We ran r2SCAN+rVV10 on Ga on In's site in free-standing monolayer InSe (remark: not checked against measurements) and found that its neutral formation energy referenced to solid Ga and solid In is 0.03 eV.

When the etch step (*N)SiF3 + CHF3(g) → *N(CHF2) + SiF4(g) (CHF3 breaking the last Si-N back bond; once the site has reacted with 2 HF) on β-Si$_{3}$N$_{4}$(0001) surface terminated with 6.0 F and 6.0 NH per nm² (1.50 nm² cell) is calculated with transition-state theory on RPBE//r2SCAN+rVV10 (remark: r2SCAN+rVV10 missed its lab check on barriers; a lower path may exist), the log10(rate/s⁻¹) per free site, from the gas at 1 Torr and 25 °C is -61.1, the log10(rate/s⁻¹) per free site, from the gas at 1 Torr and 250 °C is -34.5 and the log10(rate/s⁻¹) per free site, from the gas at 1 Torr and 600 °C is -20.2.

As measured, NiSi (Pnma) has a formation enthalpy of -20.5 kcal/mol (298 K). We ran optB88-vdW//rev-vdW-DF2 on MnP-type NiSi [Pnma] and found that its formation energy from the elements is -0.42 eV atom⁻¹.

When SrSnO$_{3}$ crystallized in a perovskite lattice ((001) film at +1% biaxial strain, space group Pnma) is calculated with r2SCAN+rVV10 (remark: not checked against measurements), the mean bond distance around Sr is 2.682 Å, the minimum bond length around Sr is 2.516 Å, the effective coordination number of Sr is 8.4, the maximum atomic displacement of Sr relative to its ideal position is 0.15 Å, the mean bond distance around Sn is 2.064 Å and the minimum bond length around Sn is 2.046 Å.

When the amorphous phase of Mo$_{80}$P$_{20}$ (melt-quenched) is calculated with GGA-PBEsol (remark: a learned potential made the glass), the density is 9.31 g/cm3.

When an O atom (neighbours Ga at 1.78 Å (which has 4 O), Zn at 1.94 Å (4 O), Zn at 2.00 Å (3 O); 2.73 Å from the defect) at an O vacancy holding one H (charge +1; as H on metal; the missing O was bonded to 1 In, 1 Ga and 2 Zn; nearest metals Zn at 1.6 Å, In at 2.2 Å, Zn at 2.6 Å, Ga at 3.1 Å and In at 3.4 Å) in InGaZnO$_{4}$ quenched into the amorphous state at 270 K ps⁻¹ is calculated with HSE06 on r2SCAN geometries (remark: such values missed their lab check; a learned potential made the glass; includes a lasting rearrangement of the glass), the ¹⁷O quadrupolar coupling constant C_Q is 4.41 MHz and the quadrupole asymmetry parameter η is 0.67.

When [Ge(HO$_{2}$)$_{2}$(OH)$_{4}$]2- in aqueous media (octahedral, singlet, ligand bound by 2 O, protonated at O ×2; ligand, in any protonation state: peroxide) is calculated with ωB97M-V/SMD//B3LYP-D4 with no outer waters, the lowest Wiberg bond order from Ge to the ligand's O is 0.44, the highest Wiberg bond order from Ge to the ligand's O is 0.48, the smallest Ge–O(hydroxide) Wiberg bond index (WBI) is 0.54 and the highest WBI among the Ge–OH bonds is 0.60.

We ran CCSD(T)//ωB97X-D3(BJ) on the BBr⁺ + I + 2e⁻ channel in electron ionization of gaseous BBrI (remark: not checked against measurements) and found that its thermodynamic energy threshold E$_{thr}$ at 0 K is 11.53 eV.

When Mg and Ti co-doped wurtzite GaN (16.7% and 16.7% of cation sites, respectively) ((0001) film at -2% biaxial strain, one quasi-random Ga32Mg8Ti8N48 cell, single domain) is calculated with r2SCAN+rVV10 (remark: not checked against measurements), the elastic stiffness C$_{11}$ is 328 GPa, the elastic stiffness C$_{12}$ is 155 GPa, the elastic stiffness C$_{13}$ is 118 GPa, the elastic stiffness C$_{33}$ is 337 GPa and the elastic stiffness C$_{44}$ is 74 GPa.

We ran transition-state theory on rev-vdW-DF2//r2SCAN+rVV10 on HfCl4 adsorbed on a full inhibitor layer of 3-hexyne (bound by hexyne → C6H9* + ½ H2; 3.3 per nm²), less one molecule per cell, on Mo(110) (clean surface) (1.54 nm² cell) (remark: not checked against measurements; it binds more strongly between the inhibitors; with estimated vibrations) and found that its decadic logarithm of the molecular desorption rate constant in s⁻¹ at 150 °C is 12.5.

When an O atom (bonded to 2 In and 2 Zn; 3.22 Å from the defect) at an O vacancy holding one H (charge +1; as H on metal; the missing O was bonded to 1 In and 3 Zn; nearest metals Zn at 1.9 Å, In at 2.1 Å, Zn at 2.3 Å, Zn at 2.8 Å and Zn at 3.2 Å) in amorphous In-Zn oxide (In:Zn = 1:3) is calculated with r²SCAN (remark: such values missed their lab check; a learned potential made the glass), the ¹⁷O quadrupolar coupling constant C_Q is -2.83 MHz and the quadrupole asymmetry parameter η is 0.65.

When the reaction SiH4(g) + Cl* → H* + SiH3Cl(g) (exchange with a surface group; the two bonds swap partners) at a surface Si atom on Cl-terminated Si(111) (1.15 nm² cell) is calculated with r2SCAN+rVV10 (remark: not checked against measurements), the E$_{ads}$ of the unreacted molecule (negative = bound) is -0.14 eV, the E$_{rxn}$ (separated products vs. separated reactants) is -0.04 eV, the pre-desorption reaction energy, from separated reactants to adsorbed products is -0.26 eV and the desorption energy of the volatile product is 0.22 eV.

When a C atom (bonded to H and 2 C, and to Rh of the surface; one of 2 alike) of intact adsorbed MgCp2 on bare Rh(111) (coverage 1.01 per nm²) is calculated with r2SCAN on r2SCAN+rVV10 geometries (remark: partly dissociated, with a bond stretched by over 18%; at best metastable, as a reacted form is lower), the ground-state QTAIM charge of C is -0.07 e, the Bader charge of C with the core hole (hole charge included) is -1.18 e, the number of electrons gained by the adsorbate on core-hole formation from Bader analysis, which overestimates the charge transfer is 0.81 and the max–min spread in initial-state C 1s chemical shifts among like atoms is 0.11 eV.

We ran ωB97M-V//ωB97X-D3(BJ) on gaseous SiH3(hmds) (name: (bis(trimethylsilyl)amino)silane) (remark: not checked against measurements) and found that its ionization energy without geometry relaxation is 8.86 eV and its IP_ad is 8.32 eV.

We ran r²SCAN on an In atom (neighbours O at 2.15, 2.18, 2.18, 2.20, 2.23 and 2.41 Å; nearest metal Zn at 3.11 Å; 5.15 Å from the defect) at an O vacancy (charge +1; the missing O was bonded to 2 In and 1 Zn; nearest metals In at 1.5 Å, In at 2.5 Å, Zn at 2.7 Å, Ga at 3.2 Å and In at 3.5 Å) in amorphous In-Ga-Zn oxide (In:Ga:Zn = 3:1:1) (remark: not checked against measurements; a learned potential made the glass; this method's Ga and In couplings were 30 to 70% too small in two measured radicals; the isotropic part lacks core polarization; this form is never the stable one in HSE06) and found that its ¹¹⁵In Fermi contact hyperfine coupling is 92.6 MHz, its smallest-magnitude principal value of the ¹¹⁵In hyperfine tensor is 89.2 MHz, its second-strongest principal hyperfine coupling to the indium-115 nucleus is 89.5 MHz and its A$_{max}$(¹¹⁵In) (hyperfine principal value of largest magnitude) is 99.2 MHz.

When one impact of a neutral 4 eV Xe atom on adsorbate-free Pt(111) (incident at 45° from the normal, on a line that passes 1.53 Å from Pt at the top and 1.54 Å from Pt at the top, slab at 0 K, depths below the host's highest atom, negative above it) is calculated with r2SCAN molecular dynamics (remark: one trajectory, not a mean), the slab kinetic energy at 1.3 fs is 0.00 eV, the slab kinetic energy at 27.2 fs is 0.00 eV, the slab kinetic energy at 53.7 fs is 0.00 eV, the slab kinetic energy at 80.2 fs is 0.00 eV, the slab kinetic energy at 107.2 fs is 0.01 eV and the slab kinetic energy at 136.3 fs is 0.12 eV.

We ran r2SCAN ΔSCF on r2SCAN+rVV10 geometries on a P atom (bonded to 3 H, and to Ru of the surface) of intact adsorbed PH3 on (0001) face of ruthenium with 25% of its hcp hollows filled by oxygen in a 2×2 superstructure (coverage 0.99 per nm²) (remark: its lab check passed, but had no case like this; at best metastable, as a reacted form is lower) and found that its phosphorus 2p3/2 electron binding energy below the Fermi level after calibration against a single experimental peak is 130.50 eV.

When an O atom (bonded to 4 In at 2.07 to 2.23 Å; 6.7 Å into the amorphous In2O3 from the interface) in a stack of amorphous HfO2 on amorphous In2O3 is calculated with PBEsol ΔSCF on HSE06 geometries (remark: atoms' shifts narrowly missed their lab check; one small model of the interface), the O 1s CLS vs. mean BE inside a-In$_{2}$O$_{3}$ is 0.29 eV, the ΔE$_{B}$(O 1s, initial state) relative to the amorphous In$_{2}$O$_{3}$ interior mean is 0.21 eV and the final-state screening component of the O 1s XPS shift from the mean line in the bulk-like region of the amorphous In$_{2}$O$_{3}$ is 0.08 eV.

When an In atom (bonded to 5 O; to 6 O without the defect; 2.46 Å from the defect) at an O vacancy holding one H (charge +1; as H on metal; the missing O was bonded to 3 In and 1 Zn; nearest metals Zn at 1.7 Å, In at 2.2 Å, In at 2.5 Å, In at 2.6 Å and In at 3.4 Å) in amorphous InGaZnO_x (In/Ga/Zn molar ratio 3/1/2) is calculated with r²SCAN (remark: such values missed their lab check, which had only other elements; a learned potential made the glass; includes a lasting rearrangement of the glass), the ¹¹⁵In C_Q is 197 MHz and the quadrupole asymmetry parameter η is 0.65.

When Si–Si bond scission by OH⁻ in water for the silicon model cluster SiH(SiH$_{3}$)$_{2}$–SiH$_{3}$ (3 further explicit waters, etchant at 1 mol/L, associative path) is calculated with r2SCAN-D4/SMD//B3LYP-D4 (remark: this method missed its lab check), the G$_{rel}$ of the product complex (25 °C, reference: infinitely separated reactants) is -53.3 kJ mol⁻¹.

We ran r²SCAN on the (101)[010] symmetric tilt grain boundary in C11b WSi2 and found that its minimum Si-Si distance is 2.25 Å, its smallest distance between an silicon atom and any tungsten atom is 2.55 Å and its minimum W-W distance is 3.21 Å.

When an ordered monolayer of the amine C8H19N (R-NH2 → RNH2*, R = octyl) on clean ($\bar{1}$11) surface of monoclinic ZrO$_{2}$ (2.25 molecules per nm², 1 per cell) is calculated with r2SCAN+rVV10 on rev-vdW-DF2 geometries (remark: this kind of calculation missed its lab check; such changes were mostly too negative), the work function shift relative to the uncoated surface, from the vacuum potential step in the absence of band bending is -1.60 eV.

We ran PBE0-D3(BJ)//ωB97X-D3(BJ) on the gas-phase abstraction Ta((CH3)3CN)(N(CH3)2)3 + H → Ta(CH3C(CH2)(CH3)N)(N(CH3)2)3 + H2 (remark: the same calculation in ωB97M-V missed its lab check on activation energies) and found that its doublet TS enthalpy relative to isolated reactants (T = 298 K) is 27.4 kJ mol⁻¹.

We ran RPBE//PBE0-D3(BJ) on the gas-phase reaction CH3CHCO → CH2CHCO + H (remark: not checked against measurements) and found that its Δ$_{r}$H(298 K) is 345.0 kJ mol⁻¹.